Computed values

When MoSeTe in P3m1 (P3m1 order with 14% unlike pairs) is calculated with LDA, the relative energy vs. P-6m2 ordering is -3.074 meV per atom.